Simulation summary

## YbZnIn [P6_3/mmc, No. 194]
r²SCAN results
formation energy: -0.48 eV per atom

## perovskite GdVO3
r2SCAN+U results
formation energy: -3.23 eV per atom

## ZnSnF6 [R-3, No. 148]
r2SCAN+U results
formation energy: -2.71 eV per atom

## SrTcO3 [Pnma]
r²SCAN results
formation energy: -2.43 eV per atom

## LiSnS2 [R-3m]
r2SCAN+rVV10 results
formation energy: -0.84 eV per atom

## HgNb6Te8 [P-3, No. 147]
r2SCAN+rVV10 results
formation energy: -0.53 eV per atom

## BN [F-43m, No. 216]
r²SCAN results
formation energy: -1.30 eV per atom
lab value: formation enthalpy -266.8 kJ/mol (cubic (c-BN), 298 K, fluorine combustion calorimetry)

## LiLa2Ir4Ge3 [P-4m2, No. 115]
r²SCAN results
formation energy: -0.82 eV per atom

## Ca2BiO2(AsO4) [Cmc2_1, No. 36]
r²SCAN results
formation energy: -2.31 eV per atom

## SrZnCr(PO4)2 [P-1]
r2SCAN+U results
formation energy: -2.59 eV per atom

## TiPt2Cu [I4/mmm, No. 139]
r²SCAN results
formation energy: -0.82 eV per atom

## OsAsP [P2/m, No. 10]
r2SCAN+rVV10 results
formation energy: -0.41 eV per atom

## SrPd3As2 [C2/m, No. 12]
r²SCAN results
formation energy: -0.78 eV per atom

## ordered CdSnAs1.5P0.5 [C2, No. 5]
HSEsol results
formation energy: -0.17 eV per atom

## V2Si2O7 [Fd-3m, No. 227]
HSE results
formation energy: -2.77 eV per atom

## Ga2Te2Se [Cc, No. 9]
r2SCAN+rVV10 results
formation energy: -0.48 eV per atom

## Ag2MgSnTe4 [I-42m, No. 121]
r²SCAN results
formation energy: -0.38 eV per atom

## HfGe2O6 [C2/c, No. 15]
r2SCAN+rVV10 results
formation energy: -2.46 eV per atom

## Cu2HgSiTeS3 [Cm, No. 8]
r2SCAN+rVV10 results
formation energy: -0.37 eV per atom

## γ-Ca2SiO4 [Pnma, No. 62]
r²SCAN results
formation energy: -3.33 eV per atom
lab value: formation enthalpy -554 kcal/mol, or -3.432 eV/atom (γ, 298 K)

## cubic Rb2KFeF6
r2SCAN+U results
formation energy: -2.95 eV per atom

## TaPtSi [Pnma, No. 62]
r²SCAN results
formation energy: -0.75 eV per atom

## Ca3UN4 [I4/mmm, No. 139]
HSE results
formation energy: -1.39 eV per atom

## LiTa2Se4 [P-3m1]
r2SCAN+rVV10 results
formation energy: -1.07 eV per atom